First-principles data

formula	space group	case	theory	work function [eV]
Fe3Ge2Zr (101)	P21/m	-	r2SCAN	4.14
GeSiTe3	P-31m	(10-12) surface	r²SCAN+rVV10	4.84
NiZn4 (110)	P213	spin polarisation off	r2SCAN	4.52
AsNi6Si (113)	P4/mmm	spin polarisation off	r2SCAN	4.81
BiTeTi3 (001)	P4/nmm	-	r2SCAN	4.15
BaIn2Ir (001)	Cmcm	-	r²SCAN+rVV10	3.71
Cd5RhTb6 (012)	Immm	-	r2SCAN	3.17
V3Co	Pm-3n	(211) surface, no spin	r2SCAN	4.17